- Y4SeS2 in R-3m: r²SCAN density of electronic states g(E) within roughly 0.2 eV on either side of the Fermi level 0.486 states/eV per atom, arithmetic mean of the Voigt and Reuss shear moduli 40.53 GPa, Young's modulus (Voigt–Reuss–Hill average) 103.4 GPa, elastic tensor component C11 138.2 GPa, elastic tensor component C12 30.66 GPa, elastic tensor component C13 56.36 GPa
- CrFe2Ru in I-4m2: r²SCAN (remark: doubtful) density of electronic states g(E) within roughly 0.2 eV on either side of the Fermi level 0.814 states/eV per atom, average vF 3.196 10⁵ m/s, near-EF spin polarization -41.91 %, largest local magnetic moment (spin contribution) 2.645 Bohr magnetons
- CrAu5 in Cmmm, -3.6% uniaxial strain parallel to [010]: GGA-PBEsol density of electronic states g(E) within roughly 0.2 eV on either side of the Fermi level 0.426 states/eV per atom, near-EF spin polarization 3.71 %, largest local magnetic moment (spin contribution) 3.357 Bohr magnetons, energy relative to the unstrained structure 3.144 meV atom⁻¹, stress along the uniaxial loading direction (positive for tension) -1.649 GPa
- Cu2AuGaSe4 in I-42m, (100)-plane biaxial strain: +2%, cell clamped out of plane: r²SCAN (remark: doubtful: the average over energy may be far from the value at the Fermi level itself, and can even change the other way) density of electronic states g(E) within roughly 0.2 eV on either side of the Fermi level 0.650 states/eV per atom
- V5Zn2Al in I4/mmm: GGA-PBEsol density of electronic states g(E) within roughly 0.2 eV on either side of the Fermi level 0.921 states/eV per atom
- HfVSb in I4/mmm, +0.5% isotropic strain within the (110) plane: vdW-DF-cx density of electronic states g(E) within roughly 0.2 eV on either side of the Fermi level 0.576 states/eV per atom
- NiAs-type NbS in P63/mmc, -2.25% strain along the [11-20] axis, no transverse cell relaxation: r²SCAN+SOC density of electronic states g(E) within roughly 0.2 eV on either side of the Fermi level 0.641 states/eV per atom, average vF 5.421 10⁵ m/s, energy relative to the unstrained structure 6.398 meV atom⁻¹, stress along the uniaxial loading direction (positive for tension) -5.929 GPa
- A15 V3Pd in Pm-3n, +1% uniaxial strain along [111]: r²SCAN density of electronic states g(E) within roughly 0.2 eV on either side of the Fermi level 1.502 states/eV per atom, energy relative to the unstrained structure 0.782 meV atom⁻¹, stress along the uniaxial loading direction (positive for tension) 1.865 GPa
- Am2O2BrCl in P4mm, +2% isotropic strain within the (100) plane: r²SCAN (remark: doubtful) density of electronic states g(E) within roughly 0.2 eV on either side of the Fermi level 0.657 states/eV per atom, near-EF spin polarization 100 %
- NiCo3Al4 in P4/mmm: r²SCAN+rVV10 density of electronic states g(E) within roughly 0.2 eV on either side of the Fermi level 0.542 states/eV per atom
- Co2Pd6Ni in Fmmm, +1.5% isotropic strain within the (001) plane: GGA-PBEsol density of electronic states g(E) within roughly 0.2 eV on either side of the Fermi level 1.069 states/eV per atom, near-EF spin polarization -65.52 %, largest local magnetic moment (spin contribution) 2.036 Bohr magnetons, energy relative to the unstrained structure 4.328 meV atom⁻¹, mean biaxial stress (tension positive) 3.365 GPa
- MnHg3Se4 in P-43m, +0.5% biaxial strain in the (111) plane: AM05+SOC density of electronic states g(E) within roughly 0.2 eV on either side of the Fermi level 0.051 states/eV per atom, largest local magnetic moment (spin contribution) 4.135 Bohr magnetons, maximum absolute site-resolved orbital moment m_orb 0.013 Bohr magnetons
- Ti4Al3 in P6/mmm, -1% uniaxial strain parallel to [11-20]: GGA-PBEsol density of electronic states g(E) within roughly 0.2 eV on either side of the Fermi level 0.589 states/eV per atom, energy relative to the unstrained structure 1.278 meV atom⁻¹, stress along the uniaxial loading direction (positive for tension) -2.558 GPa
- Ti2ZnN MAX phase: r²SCAN density of electronic states g(E) within roughly 0.2 eV on either side of the Fermi level 0.494 states/eV per atom
- SnReS2Se2 in P-3m1: rev-vdW-DF2+SOC density of electronic states g(E) within roughly 0.2 eV on either side of the Fermi level 0.635 states/eV per atom, largest local magnetic moment (spin contribution) 0.517 Bohr magnetons, maximum absolute site-resolved orbital moment m_orb 0.194 Bohr magnetons
- Sc5Sb4S in Immm, -0.8% uniaxial strain parallel to [010]: GGA-PBEsol density of electronic states g(E) within roughly 0.2 eV on either side of the Fermi level 0.278 states/eV per atom, energy relative to the unstrained structure 0.870 meV atom⁻¹, stress along the uniaxial loading direction (positive for tension) -1.443 GPa
- L10 AuCu in P4/mmm, +0.8% uniaxial strain parallel to [110]: r²SCAN density of electronic states g(E) within roughly 0.2 eV on either side of the Fermi level 0.289 states/eV per atom, energy relative to the unstrained structure 0.237 meV atom⁻¹, stress along the uniaxial loading direction (positive for tension) 0.598 GPa
- WMoIrCu in Pmm2: vdW-DF2 density of electronic states g(E) within roughly 0.2 eV on either side of the Fermi level 0.677 states/eV per atom, average vF 4.217 10⁵ m/s
- ZnBi2O6 in C2: GGA-PBEsol (remark: doubtful: the average over energy may be far from the value at the Fermi level itself, and can even change the other way) density of electronic states g(E) within roughly 0.2 eV on either side of the Fermi level 0.202 states/eV per atom
- Rb2NaZnF6 in I4/mmm, using the K2NaZnF6 cell parameters: DFT-LDA density of electronic states g(E) within roughly 0.2 eV on either side of the Fermi level 0.834 states/eV per atom
- Pb4Ge3Sn in Cmm2, +1% isotropic strain within the (100) plane: optPBE-vdW density of electronic states g(E) within roughly 0.2 eV on either side of the Fermi level 0.294 states/eV per atom
- Hf4N3 in R-3m: rev-vdW-DF2 density of electronic states g(E) within roughly 0.2 eV on either side of the Fermi level 0.392 states/eV per atom
- Fe4CoGa2 in R-3m: r²SCAN-L density of electronic states g(E) within roughly 0.2 eV on either side of the Fermi level 0.668 states/eV per atom, near-EF spin polarization -25.14 %, largest local magnetic moment (spin contribution) 2.311 Bohr magnetons
- BF2 in P42/mnm: r²SCAN density of electronic states g(E) within roughly 0.2 eV on either side of the Fermi level 0.522 states/eV per atom